First-principles data

Sr2Cd2SbAsF2 (space group P4mm)
functional: r2SCAN+rVV10
calculated energy gap: 1.19 eV